DFT results

r²SCAN+rVV10 predicts that an unsupported (001) nanosheet comprising 8 cationic layers of orthorhombic Pca21-HfO2 (polar along c, F⁻ addition (positive face) paired with O-to-F exchange (negative face), 1 of each per cell, in-plane area 26 Å²) (remark: the same calculation in HSE06 missed its lab check; the k-mesh can miss a band edge) has an ionisation energy (from the bulk band edge, polarization's positive face) of 6.85 eV and an ionisation energy (from the bulk band edge, polarization's negative face) of 7.62 eV.

one-shot HSE06 on r²SCAN+rVV10 orbitals and geometries gives a vacuum-separated ZrO2 (101) slab containing 8 cation planes and constructed from the nonpolar orthorhombic structure (space group Pbcn) (3 adsorbed H2O per face per 41 Å² surface unit cell, indices based on a 5.0 × 5.6 × 5.2 Å unit cell) (remark: not checked against measurements; the Pbcn crystal isn't quite a minimum; sensitive to the arrangement of H; the k-mesh can miss a band edge) an ionisation energy (mean of both faces) of 7.27 eV, an electron affinity (mean of both faces) of 1.20 eV and a calculated band gap (counting any surface states) of 6.07 eV.

r²SCAN+rVV10 predicts that an unsupported (011) nanosheet comprising 8 cationic layers of orthorhombic Pca21-Hf0.5Zr0.5O2 (polar c axis, layer-by-layer Hf/Zr ordering, coverage of 3 H2O on each face with 1 H⁺ relocated from the positive to the negative face, both per 37 Å²) (remark: the same calculation in HSE06 missed its lab check; sensitive to the arrangement of H; the k-mesh can miss a band edge) has an ionisation energy (from the bulk band edge, polarization's positive face) of 6.53 eV and an ionisation energy (from the bulk band edge, polarization's negative face) of 5.69 eV.